First-principles data

rhombohedral Al4C3 (R-3m), +3% biaxial strain in the (0001) plane, other dimensions held by GGA-PBEsol -> lowest zone-center optical phonon frequency (negative if imaginary) 169.6 cm⁻¹, mean high-frequency relative permittivity 8.429, direction-averaged n(0) 2.903; vs experiment: unstrained Al4C3 (R-3m): refractive index = 2.7 (at 589 nm, single value)
tetragonal AgIn (P4/mmm) by DFT-LDA -> lowest zone-center optical phonon frequency (negative if imaginary) 80.36 cm⁻¹
C11b Cr₂Al (I4/mmm), uniaxially strained by +2% along [110], zero transverse strain by CHGNet 0.3.0 (machine-learned potential) -> lowest zone-center optical phonon frequency (negative if imaginary) 189.6 cm⁻¹
tetragonal SrCaRu₂O₆ (I-42m) by GGA-PBE -> lowest zone-center optical phonon frequency (negative if imaginary) -152.4 cm⁻¹
orthorhombic K₂PtSeS (Pmmm), ε_biax = -0.8% in the (001) plane by PET-OMat-S (machine-learned potential) -> lowest zone-center optical phonon frequency (negative if imaginary) 32.18 cm⁻¹
cubic Li₂ZnAl (Fm-3m) by GGA-PBEsol -> lowest zone-center optical phonon frequency (negative if imaginary) 136.0 cm⁻¹
rhombohedral PbCdSeTe (R3m), 8 GPa by RPBE -> lowest zone-center optical phonon frequency (negative if imaginary) 80.06 cm⁻¹
orthorhombic ordered Ge₀.₁₂₅Si₀.₈₇₅ (Cmm2), 4.5 GPa by GFN1-xTB (tight binding) -> lowest zone-center optical phonon frequency (negative if imaginary) 79.10 cm⁻¹
cubic strontium tin oxide by PET-OMat-S (machine-learned potential) -> lowest zone-center optical phonon frequency (negative if imaginary) 55.72 cm⁻¹
rhombohedral Ni₃Cu₃Sn₂ (R-3m) by MACE-MPA-0 (machine-learned potential) -> lowest zone-center optical phonon frequency (negative if imaginary) 57.21 cm⁻¹
hexagonal Ru₅Pt (P-6m2) by PET-OMAD-S (machine-learned potential) -> lowest zone-center optical phonon frequency (negative if imaginary) 73.12 cm⁻¹
trigonal lanthanum lutetium oxide (LaLuO₃) (P3m1), 16 GPa by GGA-PBE -> lowest zone-center optical phonon frequency (negative if imaginary) 113.2 cm⁻¹, mean high-frequency relative permittivity 4.641
TaWAl6 (P-6m2) by EAM (force field) -> lowest zone-center optical phonon frequency (negative if imaginary) -46.00 cm⁻¹
trigonal ordered In₀.₅Al₀.₅Sb (P3m1), ε_biax = -1% in the (0001) plane by PET-OMAD-S+D3(BJ) (machine-learned potential) -> lowest zone-center optical phonon frequency (negative if imaginary) 35.49 cm⁻¹
cubic MgAg₄Sn (F-43m) by SevenNet-0 (machine-learned potential) -> lowest zone-center optical phonon frequency (negative if imaginary) -33.69 cm⁻¹
SnO, sheet by GGA-PBEsol -> lowest zone-center optical phonon frequency (negative if imaginary) 94.37 cm⁻¹
alpha-titanium nitride bromide (Pmmn) by PET-OMAD-S+D3(BJ) (machine-learned potential) -> lowest zone-center optical phonon frequency (negative if imaginary) 70.03 cm⁻¹
stannous selenide (SnSe), nanosheet, in-plane ε_xx = ε_yy = +1.5% by GGA-PBE -> lowest zone-center optical phonon frequency (negative if imaginary) 47.67 cm⁻¹
TaAl (P4/mmm) by r²SCAN -> lowest zone-center optical phonon frequency (negative if imaginary) 225.6 cm⁻¹
Ge2CTe6 (C222) by MACE-MPA-0 (machine-learned potential) -> lowest zone-center optical phonon frequency (negative if imaginary) -30.92 cm⁻¹
InAlO₃, nanosheet, lattice fixed to that of GaAlO₃ by PET-OMat-S (machine-learned potential) -> lowest zone-center optical phonon frequency (negative if imaginary) 17.20 cm⁻¹
wurtzite CdSe (P63mc) by r²SCAN -> lowest zone-center optical phonon frequency (negative if imaginary) 34.00 cm⁻¹
trigonal HfZrGeO₆ (P3m1) by SevenNet-0 (machine-learned potential) -> lowest zone-center optical phonon frequency (negative if imaginary) -153.8 cm⁻¹
antifluorite diberyllium carbide by GGA-PBEsol -> lowest zone-center optical phonon frequency (negative if imaginary) 652.8 cm⁻¹, mean high-frequency relative permittivity 7.003, direction-averaged n(0) 2.646, refractive index difference n_e − n_o 0.000; vs experiment: refractive index = 2.635
tetragonal ordered Zr₀.₅Ti₀.₅O₂ (P-42₁m) by GGA-PBE (remark: doubtful) -> lowest zone-center optical phonon frequency (negative if imaginary) -69.03 cm⁻¹
monoclinic Zr₃CN₂ (C2/m) by PET-OMAD-S (machine-learned potential) -> lowest zone-center optical phonon frequency (negative if imaginary) 163.3 cm⁻¹
InSe (I4/mcm) by r²SCAN+SOC -> lowest zone-center optical phonon frequency (negative if imaginary) -52.57 cm⁻¹
orthorhombic InGaAsSb (Pmm2), lattice fixed to that of InGaPSb by GGA-PBEsol -> lowest zone-center optical phonon frequency (negative if imaginary) 35.28 cm⁻¹
monoclinic Ag₃Cu₃Al₂ (Pm) by PET-OMat-S (machine-learned potential) -> lowest zone-center optical phonon frequency (negative if imaginary) 68.12 cm⁻¹
Hg2SeTe (R3m) by SevenNet-l3i5 (machine-learned potential) -> lowest zone-center optical phonon frequency (negative if imaginary) 19.81 cm⁻¹
rhombohedral CdSnPSb (R3m) by PET-OMAD-S (machine-learned potential) -> lowest zone-center optical phonon frequency (negative if imaginary) 33.55 cm⁻¹
orthorhombic Ag₅PS₄Cl₂ (Amm2), shear strain of +2.25% between the [001] and [100] directions by GGA-PBEsol -> lowest zone-center optical phonon frequency (negative if imaginary) 22.89 cm⁻¹, mean high-frequency relative permittivity 7.000, direction-averaged n(0) 2.646